compound  symmetry  case  method  remark  theoretical band gap [eV]
Ba2CaO12SrTi4  I4mm  -  HSE  -  3.26
AlO6Ta2  P42/mnm  (001) facet, film thickness 8.9 Å  GGA-PBEsol  -  0.00
tantalum disulfide  P42/mnm  -  HISS  -  0.00
Au4CrPd4  I4/mmm  -  r²SCAN  not the ground state  0.00
BiIrTh  F-43m  (110) facet, film thickness 12.0 Å  r²SCAN  -  0.00
Ca2O3Zn  Immm  -  HSE  -  4.43
TiNbNi2Zn2  P-3m1  (11-20) surface, 8.5 Å film  HSE  -  0.00
ordered SnSe0.875S0.125  P1  -  HSE  -  1.00
Ag4Zn  C2/m  (100) facet, film thickness 9.5 Å  vdW-DF3-opt2  -  0.00
Na2Se4SiZn  I-4  -  HISS  -  3.69
Ni4Pt3  Immm  -  WC  -  0.00
Ba2O2RuSe2  C2/m  -  HSE  -  1.59
Ba2GaMg2  C2/c  -  HSE  -  0.00
Al2Au4CuMg  R-3m  (10-10) facet, film thickness 5.1 Å  HSE  -  0.00
Hg2Zn3S4Se  I-4m2  (100) surface, 7.9 Å film  HSE  -  2.16
Al2CN3O2Ti8  Cm  -  HSEsol  -  0.00